{"formula": "hydroxylated wurtzite ZnO(0001), with 5.6 bridging OH per nm²", "case": "Hf atom (bonded to 4 N, and to 2 O of the surface) of intact adsorbed Hf(NMe2)4, coverage 0.92 per nm²", "xc": "PBEsol ΔSCF on r²SCAN+rVV10 geometries", "remark": "its lab check passed, but had no case like this; the slab has an unscreened polarization field; the slab's own field lowers the top's lines by roughly 0.2 eV against the substrate's; its calibration, in a metal, may not carry over; a bond of the surface opens; less sure for a transition metal in a compound", "Hf 4f7/2 BE (vs. E_vac of the adsorbate-free surface, one-point calibration to experiment) [eV]": 18.27}
{"formula": "aminated m-HfO2(001) with 3.8 bridging NH2/nm² and 3.8 bridging OH/nm²", "case": "surface Hf atom (bonded to 5 O and N, and to O of the adsorbate; 1.2 Å below the adsorbate-free surface's top heavy atom) beside reacted H2O (split into OH (on Hf) and H (on N)), θ = 0.95 nm⁻²", "xc": "r²SCAN ΔSCF on r²SCAN+rVV10 geometries", "remark": "its lab check passed, but had no case like this; the surface is metastable, as it has a lower form; its calibration, in a metal, may not carry over; other products may be lower; less sure for a transition metal in a compound", "Hf 4f7/2 BE (vs. E_vac of the adsorbate-free surface, one-point calibration to experiment) [eV]": 20.77}